Computed values

r²SCAN with spin–orbit coupling predicts that Cd2TeSe in R3m (remark: The undoped crystal's own electrons and holes change the coefficient by 10 μV/K or more up to 10¹⁸ per cm³ at 600 K and up to 10¹⁹ at 900 K, and the second set's often at heavier doping and lower temperature too. Those values, of which some even have their sign reversed, hang on the gap, and on giving electrons and holes the same relaxation time. r2SCAN usually makes a gap too narrow. HSE06 gives these bands a gap of 0.77 eV) has an intrinsic charge-carrier density (ni, 300 K) of 6.4e+14 per cm³, an intrinsic charge-carrier density (ni, 600 K) of 1.3e+17 per cm³ and an intrinsic charge-carrier density (ni, 900 K) of 1.1e+18 per cm³.

DFT (r2SCAN) gives Ho3Au3Sb4 in I-43d a vib. free energy (50 K) of 18 meV/atom, a vib. free energy (100 K) of 10 meV/atom, a vib. free energy (200 K) of -19 meV/atom, a vib. free energy (298 K) of -61 meV/atom, a vib. free energy (600 K) of -232 meV/atom and a vib. free energy (1000 K) of -519 meV/atom.